Q: What does HSE06 on r2SCAN geometries give for an O atom (bonded to 3 Ga; 2.97 Å from the defect) at an O vacancy (charge +2; the missing O was bonded to 2 Ga and 1 Zn; nearest metals Ga at 2.0 Å, Ga at 2.3 Å, Zn at 2.5 Å, Ga at 3.1 Å and Ga at 3.4 Å) in amorphous ternary oxide containing gallium and zinc in a mole ratio of 2 to 1 (remark: such values missed their lab check; a learned potential made the glass; includes a lasting rearrangement of the glass)?
A: The ¹⁷O quadrupolar coupling constant C_Q is 6.17 MHz.

Q: What does HSE06 on r2SCAN geometries give for an O atom (bonded to 1 In and 2 Ga at 1.83 to 2.08 Å) in amorphous In-Ga-Zn oxide (In:Ga:Zn = 1:4:1) (defect-free, quenched sample 7) (remark: such values missed their lab check; a learned potential made the glass)?
A: The ¹⁷O quadrupolar coupling constant C_Q is 5.30 MHz.

Task: estimate the HSE06 on r2SCAN geometries result for an O atom (bonded to 2 In and 1 Zn; 3.42 Å from the defect) at an O vacancy (charge 0; the missing O was bonded to 3 In and 1 Zn; nearest metals In at 2.1 Å, In at 2.1 Å, Zn at 2.6 Å, In at 2.9 Å and Zn at 3.7 Å) in amorphous InGaZnO_x (In/Ga/Zn molar ratio 10/1/1) (remark: such values missed their lab check; a learned potential made the glass).
Answer: ¹⁷O quadrupolar coupling constant C_Q 4.68 MHz

Task: estimate the HSE06 on r2SCAN geometries result for an O atom (bonded to 3 In and 1 Ga; 3.65 Å from the defect) at interstitial H (charge -1; as a hydroxyl; nearest metals In at 2.7 Å, In at 2.9 Å, Ga at 3.1 Å, Ga at 3.2 Å and In at 3.2 Å) in amorphous InGaZnO_x (In/Ga/Zn molar ratio 1/2/1) (remark: such values missed their lab check; a learned potential made the glass; metals trap two of the electrons, and in HSE06 such forms are almost never as stable as charge +1; includes a lasting rearrangement of the glass).
Answer: ¹⁷O quadrupolar coupling constant C_Q -4.32 MHz

Q: What does LAK on r2SCAN geometries give for an O atom (bonded to 2 In and 2 Ga; 2.87 Å from the defect) at an O vacancy with one H 4.0 Å away (charge +1; as H on metal; the missing O was bonded to 1 In and 2 Zn; the metals nearest to the vacant site are Zn at 1.8 Å, In at 2.2 Å, Zn at 2.3 Å, In at 2.8 Å and Ga at 3.1 Å) in amorphous InGaZnO4 (cooled at 270 K/ps) (remark: such values missed their lab check; a learned potential made the glass; includes a lasting rearrangement of the glass)?
A: The ¹⁷O quadrupolar coupling constant C_Q is 3.42 MHz.

Task: estimate the HSE06 on r2SCAN geometries result for an O atom (bonded to 1 Ga and 3 Zn; 3.27 Å from the defect) at an O vacancy (charge +2; the missing O was bonded to 2 Ga and 1 Zn; nearest metals Zn at 2.0 Å, Ga at 2.2 Å, Ga at 2.9 Å, Zn at 3.3 Å and Ga at 3.5 Å) in amorphous ternary oxide containing gallium and zinc in a mole ratio of 1 to 1 (remark: such values missed their lab check; a learned potential made the glass).
Answer: ¹⁷O quadrupolar coupling constant C_Q -3.07 MHz

Q: What does LAK on r2SCAN geometries give for an O atom (bonded to 3 Ga; 3.58 Å from the defect) at interstitial H (charge +1; as a hydroxyl; nearest metals Ga at 2.5 Å, Ga at 2.6 Å, Ga at 3.1 Å, Ga at 3.4 Å and Ga at 3.5 Å) in amorphous Ga-Zn oxide (Ga:Zn = 5:1) (remark: such values missed their lab check; a learned potential made the glass)?
A: The ¹⁷O quadrupolar coupling constant C_Q is 3.32 MHz.

Q: What does HSE06 on r2SCAN geometries give for an O atom (bonded to 3 In and 1 Ga; 3.26 Å from the defect) at an O vacancy (charge 0; the missing O was bonded to 2 In and 1 Ga; nearest metals In at 1.3 Å, In at 1.9 Å, Ga at 2.6 Å, Zn at 3.1 Å and In at 3.9 Å) in amorphous In-Ga-Zn oxide (In:Ga:Zn = 4:1:1) (remark: such values missed their lab check; a learned potential made the glass)?
A: The ¹⁷O quadrupolar coupling constant C_Q is -1.87 MHz.